MoO2I2 on H-precovered Mo(110) (10.7 H/nm²), lateral cell area: 1.12 nm² by rev-vdW-DF2 (remark: it may split as it lands) → shortest bond from adsorbate Mo to surface Mo 2.39 Å, minimum bond length from adsorbed-species iodine to surface molybdenum 2.88 Å, minimum bond length from adsorbed-species oxygen to surface molybdenum 2.06 Å, maximum Mo–I bond distance in the adsorbate 2.93 Å, maximum Mo–O bond distance in the adsorbate 2.16 Å
Mo2N(001) slab (β phase, Mo/N termination) with MoO2(NH3)Br2 adsorbed by rev-vdW-DF2 → shortest bond from adsorbate Mo to surface Mo 2.72 Å, minimum bond length from adsorbed-species bromine to surface molybdenum 2.62 Å, minimum bond length from adsorbed-species oxygen to surface molybdenum 1.97 Å, d(Mo–Br) in the adsorbate 2.71 Å, d(Mo–N) in the adsorbate 2.29 Å, d(N–H) in the adsorbate 1.02 Å